DFT results

r²SCAN on r²SCAN+rVV10 geometries predicts that an N atom (in C10H24MoN3; bonded to 2 C and Mo) of the adsorbed product of the step N-H* + Mo(NtBu)2(NMe2)2 → N-Mo(NtBu)2(NMe2)* + HNMe2 on Si₃N₄(0001) (β phase, NH₂: 6.0 nm⁻², NH: 6.0 nm⁻²) (coverage = 0.67/nm2) (remark: the product may have lower forms) has a ground-state q_Bader(N) of -1.23 e, a final-state partial charge on N from Bader analysis, including the charge of the core hole of -1.17 e and a core-hole-induced increase in the adsorbate's Bader electron count (overestimates CT) of 0.19.